Computed values

We ran r²SCAN on a (111)-oriented La$_{3}$IrCd$_{3}$ surface (Fd$\bar{3}$m) and found that its surface energy per unit area is 0.77 J m-2. When Cr$_{3}$Si$_{4}$ (I4/mmm) is calculated with r²SCAN, the bulk elastic modulus is 222 GPa. When HfTaSi (I4/mmm) is calculated with r²SCAN+rVV10, the cell volume per atom is 17.6 Å^3/atom. We ran r²SCAN+rVV10 on RaNbO2N (P4/mmm) and found that its cell volume per atom is 14.2 Å^3/atom. We ran r²SCAN+rVV10 on the (10-11) surface of ZnGeBiAs (R3m) (remark: perhaps lowered by a distortion) and found that its surface energy per unit area is 0.34 J m-2. We ran HSE06 on CoAs$_{2}$O$_{6}$ (P$\bar{3}$1m) and found that its ΔE$_{f}$ is -1.34 eV per atom. When Ho$_{2}$InSe (Cmcm) is calculated with r²SCAN (remark: 4f levels left out), the calculated E$_{gap}$ is 0.00 eV. When a (10$\bar{1}$2)-oriented LiMgPt$_{2}$Al$_{2}$ surface (P$\bar{3}$m1) is calculated with r²SCAN, the surface energy per unit area is 1.28 J m-2. We ran r²SCAN+rVV10 on Ba$_{12}$Pd$_{5}$Cu (C2/m) and found that its surface energy of the most stable facet and termination is 0.28 J m-2 and its electron work function for the energetically most favorable surface orientation and termination is 2.48 eV. We ran r²SCAN+rVV10 on Y$_{2}$Zn$_{5}$Si (Cmcm) and found that its bulk elastic modulus is 93 GPa. When Ba$_{3}$SrSnO$_{6}$ (R$\bar{3}$c) is calculated with r²SCAN, the cell volume per atom is 17.5 Å^3/atom. We ran r²SCAN on Ca4Al2N (Cmmm) and found that its calculated E$_{gap}$ is 0.00 eV.